First-principles data

When a surface Hf atom (bonded to 6 O and H, and to C of the adsorbate; 1.8 Å below the adsorbate-free surface's top heavy atom) beside the adsorbed product of the step O-H* + Hf(MeCp)2Me(OMe) → O-Hf(MeCp)Me(OMe)* + MeCpH on hydroxylated (-111) face of monoclinic-phase HfO2 bearing 2.3 terminal and 2.3 bridging OH groups per square nanometer (adsorbate coverage of 0.76 per nm²) is calculated with r²SCAN on r²SCAN+rVV10 geometries (remark: the product may have lower forms), the atoms-in-molecules (AIM) charge on Hf in the ground state is 2.63 e and the Bader charge on core-ionised Hf, counting the hole's positive charge is 2.76 e.